DFT results

Within LDA, Ge6SSe4Te [P3m1] is found to have a theoretical widest band gap in the vicinity of the Fermi level of 0.306 eV and a theoretical E_gap (HOMO-LUMO) of 0.306 eV.
The Ag_Ti defect in Hf2NbTi2C5 [#166] (substituted fraction x = 1/8) was studied in r²SCAN, where its mean density of states in a window of roughly ±0.4 eV centred on EF equals 0.282 states/eV per atom.